Simulation summary

At the mBEEF level, In4AlP5 (space group Imm2) (remark: doubtful: the cell isn't fully relaxed) shows a volume of 24.6 Å³ per atom.

According to LDA, ScN (space group P-6m2) has a lowest optical-branch frequency at the BZ center (negative for an imaginary mode) of -181.6 1/cm.